Computed values

compound  symmetry  system  functional  remark  result
SiGe  Cm  -1.6% biaxial strain in the (001) plane  PBE  -  energy difference ΔE with respect to the unstrained lattice 6.856 meV per atom; average in-plane stress (tensile positive) -3.146 GPa
ScInAl2N4  I-4  +2.4% uniaxial strain along [001], other dimensions held  r2SCAN  -  energy difference ΔE with respect to the unstrained lattice 4.646 meV per atom; applied uniaxial stress (σ > 0 for tension) 4.983 GPa
LiH  Fm3̄m  -1.2% biaxial strain in the (111) plane  PBE  -  energy difference ΔE with respect to the unstrained lattice 0.775 meV per atom; average in-plane stress (tensile positive) -1.307 GPa
GeSiO₄  P2₁/c  +2% uniaxial strain along [001]  PET-OMAD-S+D3(BJ) (machine-learned potential)  -  energy difference ΔE with respect to the unstrained lattice 3.351 meV per atom; applied uniaxial stress (σ > 0 for tension) 6.391 GPa
Na4TiP2O9  Cmme  +2.25% shear strain between [010] and [100]  PBEsol  -  energy difference ΔE with respect to the unstrained lattice 0.151 meV per atom; σ_shear 0.268 GPa
MnP-type NiSi  Pnma  +2% uniaxial strain along [001]  PET-OMat-S (machine-learned potential)  doubtful: it relaxed to a cell whose proportions differ from the given one's by over 8%  energy difference ΔE with respect to the unstrained lattice 1.680 meV per atom; applied uniaxial stress (σ > 0 for tension) 2.154 GPa
Ir₂Pd  I4/mmm  +0.8% biaxial strain in the (001) plane  PET-OMat-S (machine-learned potential)  -  energy difference ΔE with respect to the unstrained lattice 2.316 meV per atom; average in-plane stress (tensile positive) 3.114 GPa
Cu₂MnGaTe₄  I4̄  +1.6% biaxial strain in the (001) plane  PET-OMat-S (machine-learned potential)  -  energy difference ΔE with respect to the unstrained lattice 1.898 meV per atom; average in-plane stress (tensile positive) 0.682 GPa
In₂Ga₂SSe₃  P3m1  +3% biaxial strain in the (0001) plane  PET-OMat-S+D3(BJ) (machine-learned potential)  -  energy difference ΔE with respect to the unstrained lattice 12.88 meV per atom; average in-plane stress (tensile positive) 2.509 GPa
NaGaSi₂O₆ clinopyroxene  -  +0.75% uniaxial strain along [010]  PBE  -  energy difference ΔE with respect to the unstrained lattice 0.226 meV per atom; applied uniaxial stress (σ > 0 for tension) 1.108 GPa
PtPdSi₂  Pmc2₁  +2% uniaxial strain along [001]  PET-MAD-S 1.6 (machine-learned potential)  -  energy difference ΔE with respect to the unstrained lattice 2.487 meV per atom; applied uniaxial stress (σ > 0 for tension) 2.621 GPa
Cu₂As₂O₇  C2  -2% biaxial strain in the (100) plane  SevenNet-l3i5 (machine-learned potential)  not the ground state  energy difference ΔE with respect to the unstrained lattice 3.746 meV per atom; average in-plane stress (tensile positive) -2.308 GPa